First-principles data

Task: estimate the mBEEF result for Cl1 H4 In1 Na2 O4 (P4/nmm).
Answer: V/N 13.2 Å³/atom

Task: estimate the HISS result for a sheet of Ge2 S1 Te1 (Pmc21) (2-layer) (remark: doubtful).
Answer: E_vac − E_CBM 3.30 eV

Task: estimate the HSE result for Hf2 Mo9 Ti1 (Immm).
Answer: density of states within about 0.4 eV of the Fermi energy 0.504 states/eV per atom and formation energy referenced to the Immm phases of TiMo3 and HfMo3 6.076 meV per atom

Q: What does evGW0@r2SCAN give for a neutral Se vacancy in Cd4S3Se (P-4m2) (32-atom cell)?
A: The calculated largest E_g near the Fermi energy is 2.228 eV and the calculated HOMO-LUMO gap is 2.228 eV.

Task: estimate the r²SCAN result for HfPdIn2 (P4/mmm).
Answer: density of states within about 0.4 eV of the Fermi energy 0.386 states/eV per atom

Task: estimate the GGA-PBEsol result for a neutral Ir antisite on the Pt site (Ir_Pt) (site 2 of 2) in Ir1 La8 Pt5 (I-4) (28-atom host supercell).
Answer: density of states within about 0.4 eV of the Fermi energy 0.817 states/eV per atom

Task: estimate the r²SCAN result for antifluorite magnesium germanide.
Answer: cell length a 6.355 Å, ρ 3.138 g/cm3, average distance from each atom to its closest neighbor 2.752 Å and separation of the closest pair of atoms 2.752 Å
Measurements on it find a = 6.39 Å and a density of 3.086 g/cm³.

Q: What does GGA-PBEsol give for a neutral O vacancy (V_O) (site 1 of 5) in AgBiW2O8 (silver bismuth tungstate) (C2/m) (24-atom host supercell, chemical potentials taken from the elemental phases)?
A: The formation energy is 3.81 eV.

Task: estimate the r²SCAN result for Co2 Cu5(100) (C2/m) (d_slab = 8.2 Å).
Answer: vacuum work function 4.62 eV

Task: estimate the LDA+SOC result for a (0001) film of Co1 Ir4 (slab thickness ca. 11 Å, Miller indices {111} in the underlying cubic lattice, Rh substitution at the outermost Ir positions).
Answer: calculated band gap 0.00 eV

Task: estimate the DFT-LDA result for Mg substituting for In in LaNi2In (Pmma) (1 in 8).
Answer: density of states within about 0.4 eV of the Fermi energy 0.692 states/eV per atom

Q: What does r2SCAN+rVV10 give for In1 Pd4 Sb3(010) (Imm2) (d_slab = 11.2 Å)?
A: The surface energy per unit area is 1.34 J/m².

Task: estimate the r2SCAN+SOC result for As3 Y2 Zr1(110) (I4/mmm) (d_slab = 11.2 Å).
Answer: density of states within about 0.2 eV of the Fermi energy 0.278 states/eV per atom

Q: What does HSE give for Ge3 Nb2 Si3 Ti1 (C2)?
A: The enthalpy of formation is -0.50 eV/atom.

Q: What does r²SCAN give for a Ga atom occupying a Si lattice site (Ga_Si) (next to 6 Pd and 3 Zr) in Pd1 Si1 Zr1 (P31m) (1 in every 9 substituted)?
A: The substitution energy E_sub is 0.49 eV.

Task: estimate the r2SCAN-L result for a Pd atom occupying a Cd lattice site (Pd_Cd) in stannite-type Cu2CdGeTe4 (1 in every 4 substituted).
Answer: calculated HOMO-LUMO gap 0.000 eV